DFT results

ordered GeSe0.25S0.75 (P-1, triclinic), substitutional carbon impurity at the germanium site (CGe), chemically ordered alloy, 2i lattice site, coordination shell of 2 S and 1 Se with mean radius 2.47 Å
functional: r²SCAN+rVV10
d_min(C–S), q = +2: 1.69 Å
C off-site displacement, q = +2: 1.14 Å
d_min(C–S), q = +1: 1.74 Å
C off-site displacement, q = +1: 1.07 Å
d_min(C–S), q = 0: 1.74 Å
C off-site displacement, q = 0: 1.13 Å